{"compound": "monoclinic Rh(Se2O5)(SeO4)", "space_group": "Cc", "method": "r2SCAN", "opposite-spin valence band edge below the VBM [eV]": 0.12, "opposite-spin conduction band edge above the CBM [eV]": 1.60}
{"compound": "monoclinic Pt2AgAu", "space_group": "C2/m", "method": "r2SCAN", "average net Bader charge per Pt atom [e]": -0.13, "average net Bader charge per Ag atom [e]": 0.31, "average net Bader charge per Au atom [e]": -0.04}
{"compound": "orthorhombic La3Pt4Sn4", "space_group": "Immm", "method": "r2SCAN", "density of electronic states at ε_F [per eV per atom]": 0.59}
{"compound": "monoclinic Cs2DyPu2S6", "space_group": "C2/m", "method": "r2SCAN+rVV10", "abs(m_s) on Pu (SOC, no 4f moments) [μB]": 4.21, "net spin magnetisation M_spin of the non-4f electrons with SOC [μB per formula unit]": 8.70}
{"compound": "Li3AuHg2In3", "space_group": "P-62m", "method": "r2SCAN", "wavelength of the reflectance dip [nm]": 620, "reflectivity at the dip [%]": 62}
{"compound": "monoclinic Cs3Rb2US6", "space_group": "C2/m", "method": "r2SCAN+rVV10", "NN U–S separation [Å]": 2.56, "NN Rb–S separation [Å]": 3.29, "NN Cs–S separation [Å]": 3.38}
{"compound": "L12 ThRh3", "method": "r2SCAN", "absorption cross section per unit volume of a small sphere in water from 400 to 700 nm [μm²/μm³]": 19, "absorption cross section per unit volume of a small sphere in water from 700 to 1350 nm [μm²/μm³]": 3.3}
{"compound": "monoclinic RaMnOsO6", "space_group": "C2", "method": "HSE06", "magnitude of the largest Mn magnetic moment within atomic spheres [μB]": 2.58, "magnitude of the largest Os magnetic moment within atomic spheres [μB]": 0.85, "magnitude of the largest O magnetic moment within atomic spheres [μB]": 0.12}